Calculated properties

When Pca2₁ Hf<sub>0.5</sub>Zr<sub>0.5</sub>O<sub>2</sub> with 6.25% Ge on the cation sites ((111) film at -2% biaxial strain, one quasi-random Hf15Zr15Ge2O64 cell, uniform polarization reversal with oxygen crossing the cation planes, through Pbcm) is calculated with r2SCAN meta-GGA (remark: not checked against measurements), the switching barrier E<sub>b</sub> is 149.9 meV per formula unit, the ΔE between final and initial polarization states, E<sub>final</sub> − E<sub>initial</sub>, with dopants kept on their original sites is -7.4 meV per formula unit and the switched charge density along c divided by two (P<sub>s</sub>) is 76.9 μC/cm2.
When Sc-doped wurtzite GaN with Sc on 41.7% of cation sites ((0001) film at -1% biaxial strain, one quasi-random Ga28Sc20N48 cell, uniform polarization reversal through the layered hexagonal structure) is calculated with r2SCAN meta-GGA (remark: not checked against measurements), the switching barrier E<sub>b</sub> is 325.8 meV per formula unit and the ΔE between final and initial polarization states, E<sub>final</sub> − E<sub>initial</sub>, with dopants kept on their original sites is -1.4 meV per formula unit.
When Pca2₁ ZrO<sub>2</sub> with 6.25% Ce on the cation sites ((111) film at 0% biaxial strain, one quasi-random Zr30Ce2O64 cell, uniform polarization reversal through the tetragonal structure) is calculated with r2SCAN meta-GGA (remark: not checked against measurements), the switching barrier E<sub>b</sub> is 33.1 meV per formula unit, the ΔE between final and initial polarization states, E<sub>final</sub> − E<sub>initial</sub>, with dopants kept on their original sites is 2.7 meV per formula unit and the switched charge density along c divided by two (P<sub>s</sub>) is 48.8 μC/cm2.
We ran DFT (PBEsol) on wurtzite GaN with 8.33% Zn and 4.17% Nb on the cation sublattice (stress-free, one quasi-random Ga42Zn4Nb2N48 cell, lowest unconstrained path found for polarization reversal in 48 formula units) (remark: not checked against measurements) and found that its switching barrier E<sub>b</sub> is 106.5 meV per formula unit.
When Y-doped wurtzite Al<sub>0.75</sub>Sc<sub>0.25</sub>N with Y on 8.33% of cation sites ((0001) film at +3% biaxial strain, one quasi-random Al32Sc12Y4N48 cell, lowest unconstrained path found for polarization reversal in 48 formula units) is calculated with HSE06 on r²SCAN+rVV10 geometries (remark: not checked against measurements), the switching barrier E<sub>b</sub> is 43.2 meV per formula unit.
We ran r²SCAN+rVV10 on polar orthorhombic (Pca21) Hf0.5Zr0.5O2 with S on 3.12% of the anion sites (stress-free, one quasi-random Hf16Zr16O62S2 cell, uniform polarization reversal through the tetragonal structure) (remark: not checked against measurements; the tetragonal structure is distorted) and found that its switching barrier E<sub>b</sub> is 90.8 meV per formula unit, its ΔE between final and initial polarization states, E<sub>final</sub> − E<sub>initial</sub>, with dopants kept on their original sites is 1.5 meV per formula unit and its switched charge density along c divided by two (P<sub>s</sub>) is 60.0 μC/cm2.
When polar orthorhombic (space group No. 29) Hf<sub>0.5</sub>Zr<sub>0.5</sub>O<sub>2</sub> co-substituted with La (3.12% of cation sites) and Sc (3.12% of cation sites) plus compensating O-site vacancies (1.56% of O sites) (stress-free, one quasi-random Hf15Zr15LaScO63 cell, uniform polarization reversal with oxygen crossing the cation planes, through Pbcm) is calculated with r2SCAN meta-GGA (remark: not checked against measurements), the switching barrier E<sub>b</sub> is 153.8 meV per formula unit, the ΔE between final and initial polarization states, E<sub>final</sub> − E<sub>initial</sub>, with dopants kept on their original sites is -1.5 meV per formula unit and the switched charge density along c divided by two (P<sub>s</sub>) is 67.2 μC/cm2.
When polar orthorhombic (Pca21) Hf<sub>0.5</sub>Zr<sub>0.5</sub>O<sub>2</sub> with Al on 6.25% of the cation sites and Ta on 6.25% of the cation sites (stress-free, one quasi-random Hf14Zr14Al2Ta2O64 cell, uniform polarization reversal through the tetragonal structure) is calculated with HSE06 on r²SCAN+rVV10 geometries (remark: not checked against measurements; the tetragonal structure is distorted), the switching barrier E<sub>b</sub> is 34.2 meV per formula unit.